Calculations on NbN (space group P63mc) with optB88-vdW yield a mean density of states in a window of roughly ±0.2 eV centred on E_F of 0.294 states/eV per atom and an average Fermi velocity of 3.229 10⁵ m/s.

Calculations on ScHf2Nb (space group Pmm2) (biaxially strained by -0.75% in the (001) plane) with PBE yield a mean density of states in a window of roughly ±0.2 eV centred on E_F of 0.952 states/eV per atom, an average Fermi velocity of 2.876 10⁵ m/s, a strain-induced change in total energy of 1.479 meV atom⁻¹ and an avg. in-plane stress (+ = tension) of -1.281 GPa.

With rev-vdW-DF2, we obtain for Ag (space group Fm-3m) a mean density of states in a window of roughly ±0.2 eV centred on E_F of 0.268 states/eV per atom, an average Fermi velocity of 14.18 10⁵ m/s, a Voigt–Reuss–Hill shear modulus of 30.08 GPa, a Young's modulus (Voigt–Reuss–Hill average) of 82.01 GPa, an elastic tensor component C11 of 120.8 GPa and an elastic tensor component C12 of 89.43 GPa. Measurements on Ag (Fm-3m) find a shear modulus of 28 GPa (fcc), a Young's modulus of 79 GPa (fcc), a C11 of 124 GPa (A1, single crystal, 298 K, adiabatic) and a C12 of 90 GPa (fcc, single crystal).

Calculations on Hf2Zr2N3 (space group R3m) (biaxially strained by -2.25% in the (10-10) plane) with PBE yield a mean density of states in a window of roughly ±0.2 eV centred on E_F of 0.512 states/eV per atom, a strain-induced change in total energy of 15.40 meV atom⁻¹ and an avg. in-plane stress (+ = tension) of -9.520 GPa.

Calculations on PtSSe (space group P21/m) with PBE+D3(BJ) (remark: doubtful) yield a mean density of states in a window of roughly ±0.2 eV centred on E_F of 0.150 states/eV per atom.

Calculations on GaAlNAs (space group Pmm2) with PBE yield a mean density of states in a window of roughly ±0.2 eV centred on E_F of 0.158 states/eV per atom and an average Fermi velocity of 4.607 10⁵ m/s.

Calculations on TiAl (space group P4/nmm) (+3% uniaxial strain along [110], other dimensions held) with PBE yield a mean density of states in a window of roughly ±0.2 eV centred on E_F of 0.959 states/eV per atom.

Calculations on Re3Mn3In2C2 (space group P-4m2) (biaxially strained by -1.5% in the (001) plane) with PBEsol (remark: not the ground state) yield a mean density of states in a window of roughly ±0.2 eV centred on E_F of 0.788 states/eV per atom, a spin polarization near the Fermi level of -7.79 %, a maximum site-projected spin moment of 1.863 Bohr magnetons, a strain-induced change in total energy of 9.947 meV atom⁻¹ and an avg. in-plane stress (+ = tension) of -8.362 GPa.